cubic SrTiO3 (under 8 GPa) was studied in r2SCAN, where its softest optical mode frequency at q = 0 (negative if unstable) equals 134.5 cm-1.
NbP (space group I41md) (-1% biaxial strain in the (001) plane) was studied in PBEsol, where its softest optical mode frequency at q = 0 (negative if unstable) equals 186.7 cm-1.
Within revPBE+D3(BJ), CaSeO4 (space group F-43m) is found to have a softest optical mode frequency at q = 0 (negative if unstable) of -239.9 cm-1.
Within PBE, hcp Hf (space group P63/mmc) (+1.5% biaxial strain in the (10-10) plane) is found to have a softest optical mode frequency at q = 0 (negative if unstable) of 82.32 cm-1.